DFT results

[DFT (r2SCAN)] Zr-Ni-Rh-Ga compound ZrNiRhGa [I-4m2]: imaginary part of the interband dielectric function at 3 eV = 15, imaginary part of the interband dielectric function at 5 eV = 13
[r2SCAN+rVV10 shifted to the HSE06 gap] potassium lanthanum copper sulfide (KLa2CuS4) [Cmcm]: theoretical absorption onset energy minus bandgap = 1.05 eV, direct-transition absorption onset at α = 10 × 10⁴ cm⁻¹ = 3.56 eV, 589 nm absorption coefficient due to k-conserving transitions = 0.069 per μm, ideal solar conversion efficiency of a 0.5 micron thick PV cell without phonon-assisted absorption = 10.6 %
[DFT (r2SCAN)] anti-NiAs-type rhodium monoboride: perceptual lightness L* = 71, color coordinate a* = 1, b* (CIELAB color) = -2, colour coordinate C* (CIELAB) = 2
[DFT (r2SCAN)] strontium zirconium nitride (SrZr3N4) [P63/mmc]: 400–700 nm absorption cross section per volume of a sphere in water in the small-particle limit = 33 μm²/μm³, 700–1350 nm absorption cross section per volume of a sphere in water in the small-particle limit = 7.4 μm²/μm³
[DFT (r2SCAN)] hafnium niobium carbide (Hf2NbC3) [P-3m1]: mean Bader basin volume V_Bader of Hf = 10.9 Å^3, mean Bader basin volume V_Bader of Nb = 11.2 Å^3, mean Bader basin volume V_Bader of C = 13.1 Å^3
[r2SCAN+rVV10] MnTiTe4 [P-3m1]: magnetisation μ0M = 0.22 T, spin polarization ratio at the Fermi level = 56 %
[DFT (r2SCAN)] HfZr6Rh2 [C2/m]: formation energy per atom = -0.37 eV per atom
[DFT (r2SCAN)] Ta-Mn-Fe compound Ta2Mn3Fe [R-3m]: DOS at the Fermi level = 0.89 per eV per atom
[DFT (r2SCAN)] nickel iridium silicide (NiIrSi2) [Pmc21]: real permittivity ε′ at 633 nm = 8.8, ε2 at 633 nm = 19
[DFT (r2SCAN)] Y-Mg-Pt-Ga compound Y2MgPt3Ga4 [P-4m2]: perceptual lightness L* = 77, color coordinate a* = 5, b* (CIELAB color) = 9, colour coordinate C* (CIELAB) = 10
[DFT (r2SCAN)] La-Ga-Sn compound La3Ga2Sn3 [Cmcm]: atomic volume = 27.5 Å³ per atom
[DFT (r2SCAN)] monoclinic LaCu6: unscreened intraband plasma energy = 3.12 eV, lowest bare plasma energy over all polarisations = 2.70 eV, position of the lowest plasmon resonance = 11.79 eV, LSPR quality factor −ε′/ε″ (λ = 633 nm) = 0.45, solar energy absorption of an opaque layer = 34 %, luminous transmittance T_lum for a 10 nm thin film = 28 %